Calculated properties

With vdW-DF3-opt1, we obtain for the (110) surface of TaMo2 [P4/mmm, tetragonal] (6.7 Å thick) (remark: doubtful: it includes the strain energy of another functional's geometry) a surface energy of 3.24 J/m2.
With DFT-HSE06, we obtain for the (110) surface of V3Cr5 [P4/mmm, tetragonal] (6.1 Å thick) (remark: doubtful: it includes the strain energy of another functional's geometry) a surface energy of 3.62 J/m2.
With DFT (LDA), we obtain for the (110) surface of pyrite-type GeN2 [Pa-3] (9.9 Å film) (remark: doubtful: it includes the strain energy of another functional's geometry) a surface energy of 2.77 J/m2.
Calculations on the (010) surface of WCoPt [Imm2, orthorhombic] (9.2 Å thick) with PET-OMat-S (machine-learned potential) yield a surface energy of 2.92 J/m2.
With rev-vdW-DF2, we obtain for the (11-20) surface of Si4CGe3 [P3m1, trigonal] (7.4 Å thick) (remark: doubtful: it includes the strain energy of another functional's geometry) a surface energy of 0.65 J/m2.
Calculations on the (010) surface of ordered In0.4Al0.6As [Cm, monoclinic] (8.3 Å thick) with mBEEF (remark: doubtful: it includes the strain energy of another functional's geometry) yield a surface energy of 0.67 J/m2.
Calculations on the (10-10) surface of AuIn [P63/mmc, hexagonal] (11.2 Å thick) with PET-OMat-S (machine-learned potential) yield a surface energy of 0.45 J/m2.
With DFT-HSE06, we obtain for the (001) surface of LaAu6 [C2/c, monoclinic] (8.9 Å thick) (remark: doubtful: it includes the strain energy of another functional's geometry) a surface energy of 0.86 J/m2.
Calculations on the (100) surface of Ag2SnS2Te [Cmc21] (18.4 Å film) with DFT-PBEsol yield a surface energy of 0.19 J/m2.
Calculations on the (110) surface of ordered TaW0.2Mo0.8 [P4/mmm, tetragonal] (4.5 Å thick) with DFT-PBEsol yield a surface energy of 3.06 J/m2.
Calculations on the (11-20) surface of Mg2InN [R-3m, rhombohedral] (4.8 Å thick) with TM (remark: doubtful: it includes the strain energy of another functional's geometry) yield a surface energy of 1.41 J/m2.
Calculations on the (010) surface of Sc6SbSe5 [C2/m, monoclinic] (11.6 Å thick) with PET-OMat-S (machine-learned potential) yield a surface energy of 0.76 J/m2.
With HISS, we obtain for the (100) surface of La7Bi3N2 [Cmmm, orthorhombic] (7.7 Å thick) (remark: doubtful: it includes the strain energy of another functional's geometry) a surface energy of 0.68 J/m2.
Calculations on the (010) surface of Sc6NiGa5 [Cmmm, orthorhombic] (20.8 Å thick) with DFT-PBEsol yield a surface energy of 1.32 J/m2.
With r²SCAN+SOC, we obtain for the (001) surface of SrCaAg [C2/m, monoclinic] (21.7 Å thick) a surface energy of 0.57 J/m2.
With OFR2, we obtain for the (101) surface of α-thorium tetrachloride (11.5 Å thick) (remark: doubtful: it includes the strain energy of another functional's geometry) a surface energy of 0.16 J/m2.
Calculations on the (10-10) surface of Pd6Sn2Si [P-62m, hexagonal] (6.0 Å thick) with PET-MAD-S 1.6 (machine-learned potential) yield a surface energy of 1.30 J/m2.
With DFT-HSE06, we obtain for the (010) surface of ordered GaP0.5Sb0.5 [C2/m, monoclinic] (5.5 Å thick) (remark: doubtful: it includes the strain energy of another functional's geometry) a surface energy of 0.61 J/m2.
Calculations on the (001) surface of HfO2 (hafnium oxide) [Pbcn, orthorhombic] (10.4 Å thick) with SevenNet-l3i5 (machine-learned potential) yield a surface energy of 1.42 J/m2.
With DFT-HSE06, we obtain for the (100) surface of Mg2LaZn4 [I4/mmm] (10.4 Å film) (remark: doubtful: it includes the strain energy of another functional's geometry) a surface energy of 1.00 J/m2.
Calculations on the (11-20) surface of Y3AuZn2 [P-3m1] (10.0 Å film) with DFT-r2SCAN yield a surface energy of 1.10 J/m2.
With PET-OMAD-S (machine-learned potential), we obtain for the (010) surface of ordered Rb0.6Li0.4I [Immm, orthorhombic] (9.1 Å thick) (remark: doubtful: the cells may differ in a second way, such as a distortion that only some of them made, so their differences needn't come from the stated change) a surface energy of 0.11 J/m2.
With DFT (LDA), we obtain for the (001) surface of IrPt8 [I4/mmm, tetragonal] (7.8 Å thick) (remark: doubtful: it includes the strain energy of another functional's geometry) a surface energy of 2.77 J/m2.
With DFT-PBEsol, we obtain for the (100) surface of Pt2CuZn [I4/mmm, tetragonal] (9.9 Å thick) a surface energy of 1.98 J/m2.